[r²SCAN+rVV10 with HSE06 band edges] P42/mbc PdSe(100) on R3m InSe(0001): valence band lineup (PdSe measured from InSe) = 0.06 eV, conduction band lineup (PdSe measured from InSe) = -0.15 eV